Calculated properties

When interstitial C (C_{i}) in wurtzite AlN (space group P63mc) is calculated with G0W0@r2SCAN + r2SCAN relaxation energies (remark: a lower state may be missing; the host's gap may be too narrow; not converged with the cell's size; not checked against measurements), the transition level above valence band (+2/+1) is 2.33 eV and the transition level above valence band (-1/-2) is 4.68 eV.
We ran HSE on V_O in the a-HfO2/W(110) stack (two W(110) electrodes, O excess of 6.2 nm⁻²) (distance to the outermost electrode plane 3.6 Å, interface 2, in am-HfO2, coordination 4 Hf, sheet density 8.8×10¹³ cm⁻²) (remark: one site in one model) and found that its number of Bader electrons that the electrode gains from the defect is -0.03 and its shortest distance across the vacancy, Hf-Hf is 3.27 Å.
When As on the O site (As_{O}) in α-Al2O3 (minimum-energy configuration at every charge state) is calculated with r²SCAN (remark: not checked against measurements), the relaxation volume (charge +1, Fermi level at the valence band top) is 19.7 Å³, the relaxation volume (charge +1, Fermi level at the conduction band bottom) is 27.6 Å³, the slope of the formation energy with tensile biaxial strain in the (001) plane (charge +1, Fermi level at the valence band top) is -503 meV/%, the slope of the formation energy with tensile strain under uniaxial stress along [100] (charge +1, Fermi level at the valence band top, minimum over orientations) is -224 meV/% and the slope of the formation energy with tensile strain under uniaxial stress along [100] (charge +1, Fermi level at the valence band top, maximum over orientations) is -95 meV/%.
When the aqueous cleavage of the Si-O bond of Si(OH)3-OCH3 (a cluster model of deposited SiO2) by water (in neat water with 3 additional explicit waters, associative route) is calculated with LC-ωPBE-D3(BJ)/SMD//B3LYP-D4 (remark: this method missed its lab check), the Gibbs energy of the reactant complex relative to the separated reactants (25 °C) is 9.6 kJ/mol, the Gibbs energy of the first transition state relative to the separated reactants (Si-O forms, 25 °C) is 60.1 kJ/mol, the Gibbs energy of the first intermediate relative to the separated reactants (adduct, 25 °C) is 58.5 kJ/mol, the Gibbs energy of the second transition state relative to the separated reactants (3 H transfers, 25 °C) is 87.2 kJ/mol, the Gibbs energy of the second intermediate relative to the separated reactants (adduct, 25 °C) is 55.0 kJ/mol and the Gibbs energy of the third transition state relative to the separated reactants (Si-O breaks, 25 °C) is 61.0 kJ/mol.
We ran r2SCAN+rVV10//rev-vdW-DF2 on the elementary step *Al(CH3)3Cl + *MoCl3 → *Al(CH3)2Cl + *Mo(CH3)Cl3 on the Mo(111) surface (remark: the same calculation in rev-vdW-DF2 missed its lab check; the barrier may be far too high, as the path may not begin at the reactant's lowest pose; only an estimate, as no saddle converged) and found that its activation barrier from the separately adsorbed reactants is 2.55 eV.
We ran LC-ωPBE-D3(BJ)/SMD//B3LYP-D4 with no outer waters on the aqueous conversion of [Mn(C3H2O4)(H2O)4] (octahedral, sextet, ligand bound by 2 carboxyl O) to [Mn(C3H2O4)(H2O)3] (trigonal bipyramidal, sextet, ligand bound by 2 carboxyl O) (balanced by liquid water; ligand, in any protonation state: malonate) (remark: not checked against measurements) and found that its standard Gibbs energy change at 25 °C is 3.0 kJ/mol.
We ran rev-vdW-DF2 on CO(ad) → C(ad) + O(ad) on Rh(111) (CO precoverage: 9.9 nm⁻²) (periodic surface cell of 1.01 square nanometres) and found that its C-O distance in the transition state (breaking bond) is 1.86 Å, its magnitude of the transition state's imaginary frequency (rigid slab) is 386 cm-1, its net Bader charge on the adsorbate in the transition state is -0.81 e and its zero-point correction to the forward barrier is -0.10 eV.
When H adlayer on the mixed Si/Ti-terminated Ti5Si3(0001) surface (periodic surface cell of 1.44 square nanometres) is calculated with optB88-vdW//rev-vdW-DF2 (remark: not checked against measurements; the program warned about an electronic state), the mean formation energy per adsorbate (0.7 per nm², against H2(g)) is -1.32 eV.